With r²SCAN+rVV10, we obtain for the reaction Zr-O + H2 → Zr-H + H-O of one molecule with one Zr-O bond in glassy ZrO₂ (single representative site, initially r(Zr–O) = 2.12 Å, 7 O on the attacked Zr, 3 Zr on the leaving O, angles to the bond 107°/108°, final state (FS)) (remark: a learned potential made the glass; other bonds change too; the attacked bond doesn't fully break) an internuclear distance r between the attacked zirconium and the leaving oxygen of 2.37 angstrom, a Zr–H attack distance (target atom to the attacking atom of the molecule) of 1.98 angstrom, a d(H_attacking–H_transferred) of 3.11 angstrom and a r(leaving O···transferred H) of 0.98 angstrom.